rev-vdW-DF2 run on Si(100)-(2×1) with coadsorbed NH2 and H (one pair per dimer, all NH2 along one edge of the dimer row), band of the rock of NH2 bonded to Si (2 modes per cell) at the reacting site after the step N-H* + SiMe3(NMe2) → N-SiMe3* + HNMe2, 1.2 nm² cell (remark: not checked against measurements; the product may have lower forms) finished: out-of-plane IR intensity per cell = 0.6 km/mol
r2SCAN+rVV10 run on Q³ α-cristobalite SiO2(101) surface (4.9 SiOH nm⁻²), band of the antisymmetric C-H stretch of CH3 bonded to N (the higher in wavenumber of 2 such; 5 modes per cell) at the reacting site after the step Hf-O-H* + Hf(NMe2)4 → Hf-O-Hf(NMe2)3* + HNMe2 (earlier: HfCl4 binds at O-H and loses Cl as HCl, then H2O replaces the grafted group's Cl with OH, releasing HCl (three times)), 1.6 nm² cell (remark: not checked against measurements; the product may have lower forms) finished: out-of-plane IR intensity per cell = 24 km/mol
r2SCAN+rVV10 run on bare Co(0001), band of the skeletal bend at C bonded to two C, Co and N (mixed with the Co-C stretch of C bonded to two C, Co and N; the highest in wavenumber of 3 such; one mode per cell) at the reacting site after the step aniline → NHPh* + H* (aniline dissociates at a bond to H), 0.8 nm² cell (remark: not checked against measurements; the product may have lower forms) finished: out-of-plane IR intensity per cell = 1.4 km/mol
r2SCAN+rVV10 run on hydroxylated α-Al2O3(0001), with 15.3 bridging OH per nm², band of the O-H stretch of OH bonded to two Al (one mode per cell) at the reacting site before the step O-SiMe3* + TiCl4 → O-TiCl3* + SiMe3Cl (earlier: SiMe3(NMe2) binds at O-H and loses NMe2 as HNMe2), 1.4 nm² cell (remark: not checked against measurements) finished: out-of-plane IR intensity per cell = 5.1 km/mol
PBEsol run on β-Si3N4(0001) with 6.0 NH2 and 6.0 NH per nm², band of the Si-N stretch of NH2 bonded to Hf and Si (4 modes per cell) at the reacting site after the step N-HfCl3* + N2H4 → N-HfCl2(NHNH2)* + HCl (earlier: HfCl4 binds at N-H and loses Cl as HCl), 1.5 nm² cell (remark: not checked against measurements; the product may have lower forms) finished: out-of-plane IR intensity per cell = 110 km/mol
PBEsol run on pristine Mo(110) slab, band of the antisymmetric Mo-N stretch of N bonded to two C and two Mo (mixed with the skeletal bend at N bonded to two C and two Mo; one mode per cell) at the reacting site before the step NMe2* + H* → HNMe2 (earlier: HNMe2 dissociates at a bond to H), 1.1 nm² cell (remark: not checked against measurements) finished: out-of-plane IR intensity per cell = 0.0 km/mol
rev-vdW-DF2 run on hydroxylated (-111) surface of monoclinic HfO2 with 2.3 terminal OH/nm² and 2.3 bridging OH/nm², band of the antisymmetric Hf-O stretch of O bonded to three Hf (mixed with the skeletal bend at Hf bonded to seven O; antisymmetric Hf-O stretch of O bonded to two Hf; one mode per cell) at the reacting site before the step (O)2HfCl2* + H2O → (O)2HfCl(OH)* + HCl (earlier: HfCl4 binds at O-H and loses Cl as HCl, then the grafted group loses Cl as HCl to another O-H), 1.3 nm² cell (remark: not checked against measurements; less sure, as it couples to atoms that were held) finished: out-of-plane IR intensity per cell = 19 km/mol
rev-vdW-DF2 run on amorphous InGaZnO4 surface with 6.9 OH groups per nm², band of the bend of OH bonded to Al and In (the higher in wavenumber of 2 such; one mode per cell) at the reacting site after the step O-AlCl2* + H2O → O-AlCl(OH)* + HCl (earlier: AlCl3 monomer binds at O-H and loses Cl as HCl), 1.2 nm² cell (remark: not checked against measurements; one small patch, and a learned potential made the glass; the product may have lower forms) finished: out-of-plane IR intensity per cell = 4.5 km/mol
r2SCAN+rVV10 run on bare Ge(100), with buckled dimers (p(2×2)), band of the symmetric C-H stretch of CH3 bonded to C (4 modes per cell) at the reacting site after the step Hf(NEtMe)4 → Hf(NEtMe)3* + NEtMe*, 1.3 nm² cell (remark: not checked against measurements; the product may have lower forms) finished: out-of-plane IR intensity per cell = 7.6 km/mol
r2SCAN+rVV10 run on pristine Al(111) slab, band of the antisymmetric Al-N stretch of N bonded to two Al and two C (mixed with the skeletal bend at N bonded to two Al and two C; one mode per cell) at the reacting site after the step SiMe3* → SiMe2* + Me* (earlier: SiMe3(NMe2) dissociates at its bond to NMe2), 1.1 nm² cell (remark: not checked against measurements; the product may have lower forms) finished: out-of-plane IR intensity per cell = 0.5 km/mol
PBEsol run on O-terminated TiN(111) (a full O layer at the next N sites) with H on 1/3 of the O atoms, band of the rock of CH3 bonded to Si (the 3rd highest in wavenumber of 3 such; one mode per cell) at the reacting site after the step O-H* + SiMe3(NMe2) → O-SiMe3* + HNMe2, 0.9 nm² cell (remark: not checked against measurements; an idealized termination; the product may have lower forms) finished: out-of-plane IR intensity per cell = 0.0 km/mol
r2SCAN+rVV10 run on pristine Ir(111) slab, band of the rock of CH3 bonded to C (mixed with the wag of CH2 bonded to C and Zn; the 2nd highest in wavenumber of 3 such; one mode per cell) at the reacting site before the step ZnEt* → Zn* + Et* (earlier: ZnEt2 dissociates at its bond to Et), 1.0 nm² cell (remark: not checked against measurements; noisy force constants) finished: out-of-plane IR intensity per cell = 49 km/mol
PBEsol run on ZrO2(001) (monoclinic, hydroxylated, 7.5 bridging OH/nm²), band of the bend of OH bonded to two Zr (the highest in wavenumber of 4 such; one mode per cell) at the reacting site after the step O-H* + HfCl4 → O-HfCl3* + HCl, 1.1 nm² cell (remark: not checked against measurements; the product may have lower forms; rough, from few k-points) finished: sum of the two in-plane components of the infrared intensity per cell = 140 km/mol
r2SCAN+rVV10 run on bare Ag(111), band of the antisymmetric deformation of CH3 bonded to N (mixed with the antisymmetric deformation of CH3 bonded to Si; the lower in wavenumber of 2 such; 2 modes per cell) at the reacting site after the step SiMe3(NMe2) → SiMe3* + NMe2*, 1.2 nm² cell (remark: not checked against measurements; the product may have lower forms) finished: out-of-plane IR intensity per cell = 0.7 km/mol
rev-vdW-DF2 run on pristine Ru(0001) slab, band of the symmetric Ru-C stretch of CH bonded to two C and Ru (2 modes per cell) at the reacting site after the step RuCp2 → Ru(C5H5)* + C5H5*, 1.0 nm² cell (remark: not checked against measurements; the product may have lower forms) finished: out-of-plane IR intensity per cell = 0.0 km/mol
r2SCAN+rVV10 run on bare (110) surface of rutile SnO2, band of the Mo-O stretch of O bonded to Mo and Sn (one mode per cell) at the reacting site after the step MoO2Cl2 → MoO2Cl* + Cl*, 1.3 nm² cell (remark: not checked against measurements; the product may have lower forms) finished: out-of-plane IR intensity per cell = 21 km/mol